Calculated properties

## amorphous InGaZnO4, Ga atom (neighbours O at 1.79, 1.83 and 1.88 Å; nearest metal Zn at 2.91 Å; 1.81 Å from the defect) at an O vacancy (charge +1; the missing O was bonded to 1 In, 1 Ga and 1 Zn; nearest metals Ga at 1.8 Å, In at 2.1 Å, Zn at 2.7 Å, Zn at 3.0 Å and Ga at 3.4 Å)
HSE06 on r2SCAN geometries results
remark: not checked against measurements; a learned potential made the glass; this method's Ga and In couplings were 30 to 70% too small in two measured radicals; the isotropic part lacks core polarization; this form is never the stable one in HSE06
isotropic ⁶⁹Ga hyperfine coupling: 791 MHz
principal ⁶⁹Ga hyperfine value (smallest in size): 745 MHz
principal ⁶⁹Ga hyperfine value (middle in size): 750 MHz
principal ⁶⁹Ga hyperfine value (largest in size): 877 MHz